Simulation summary

[DFT-r2SCAN] Ta3Be2B4 (space group C2/m): mean atoms-in-molecules (AIM) charge on Ta = 1.37 e, mean atoms-in-molecules (AIM) charge on Be = 1.41 e, mean atoms-in-molecules (AIM) charge on B = -1.73 e
[DFT-r2SCAN] Sc3Mn2PdGe3 (space group Amm2, No. 38): mean atoms-in-molecules (AIM) charge on Sc = 1.55 e, mean atoms-in-molecules (AIM) charge on Mn = 0.29 e, mean atoms-in-molecules (AIM) charge on Pd = -0.93 e, mean atoms-in-molecules (AIM) charge on Ge = -1.44 e
[DFT-r2SCAN] AuSn (space group I4/mmm): mean atoms-in-molecules (AIM) charge on Au = -0.61 e, mean atoms-in-molecules (AIM) charge on Sn = 0.61 e
[DFT-r2SCAN] Fe2Rh9Zn (space group P4/mmm, No. 123): mean atoms-in-molecules (AIM) charge on Fe = 0.79 e, mean atoms-in-molecules (AIM) charge on Rh = -0.24 e, mean atoms-in-molecules (AIM) charge on Zn = 0.53 e
[r²SCAN+rVV10] Ca2Ag2USe6 (space group C2/m, No. 12): mean atoms-in-molecules (AIM) charge on Ag = 0.36 e, mean atoms-in-molecules (AIM) charge on Ca = 1.49 e, mean atoms-in-molecules (AIM) charge on U = 1.99 e, mean atoms-in-molecules (AIM) charge on Se = -0.95 e
[DFT-r2SCAN] HfCr2 (space group Cmcm): mean atoms-in-molecules (AIM) charge on Hf = 1.13 e, mean atoms-in-molecules (AIM) charge on Cr = -0.56 e
[DFT-r2SCAN] Pd2SnGe (space group Pmc21): mean atoms-in-molecules (AIM) charge on Pd = -0.47 e, mean atoms-in-molecules (AIM) charge on Sn = 0.66 e, mean atoms-in-molecules (AIM) charge on Ge = 0.28 e
[DFT-r2SCAN] MgAg2In (space group P63/mmc, No. 194): mean atoms-in-molecules (AIM) charge on Mg = 1.55 e, mean atoms-in-molecules (AIM) charge on Ag = -0.83 e, mean atoms-in-molecules (AIM) charge on In = 0.12 e
[r²SCAN+rVV10] La3SbN (space group P63/mmc, No. 194): mean atoms-in-molecules (AIM) charge on La = 1.21 e, mean atoms-in-molecules (AIM) charge on Sb = -1.89 e, mean atoms-in-molecules (AIM) charge on N = -1.75 e
[DFT-r2SCAN] Zr2CoNi3Si4 (space group P-4m2, No. 115): mean atoms-in-molecules (AIM) charge on Zr = 1.71 e, mean atoms-in-molecules (AIM) charge on Co = -0.61 e, mean atoms-in-molecules (AIM) charge on Ni = -1.18 e, mean atoms-in-molecules (AIM) charge on Si = 0.18 e
[DFT-r2SCAN] Mg6Se5S (space group C2/m, No. 12): mean atoms-in-molecules (AIM) charge on Mg = 1.69 e, mean atoms-in-molecules (AIM) charge on Se = -1.69 e, mean atoms-in-molecules (AIM) charge on S = -1.73 e
[r²SCAN+rVV10] La2Ge2Bi (space group Cmmm, No. 65): mean atoms-in-molecules (AIM) charge on La = 1.39 e, mean atoms-in-molecules (AIM) charge on Ge = -0.92 e, mean atoms-in-molecules (AIM) charge on Bi = -0.94 e
[DFT-r2SCAN] AgTaO2(SeO3) (space group Pbcm): mean atoms-in-molecules (AIM) charge on Ag = 0.70 e, mean atoms-in-molecules (AIM) charge on Ta = 3.07 e, mean atoms-in-molecules (AIM) charge on Se = 2.10 e, mean atoms-in-molecules (AIM) charge on O = -1.17 e
[DFT-r2SCAN] BaZrGe2O7 (space group C2): mean atoms-in-molecules (AIM) charge on Ba = 1.63 e, mean atoms-in-molecules (AIM) charge on Zr = 2.74 e, mean atoms-in-molecules (AIM) charge on Ge = 2.48 e, mean atoms-in-molecules (AIM) charge on O = -1.33 e
[DFT-r2SCAN] Ba4Cd3Tl (space group I4/mmm): mean atoms-in-molecules (AIM) charge on Ba = 1.09 e, mean atoms-in-molecules (AIM) charge on Cd = -1.02 e, mean atoms-in-molecules (AIM) charge on Tl = -1.30 e
[DFT-r2SCAN] Ra2YBiO6 (space group Fm-3m, No. 225): mean atoms-in-molecules (AIM) charge on Ra = 1.62 e, mean atoms-in-molecules (AIM) charge on Y = 2.21 e, mean atoms-in-molecules (AIM) charge on Bi = 2.59 e, mean atoms-in-molecules (AIM) charge on O = -1.34 e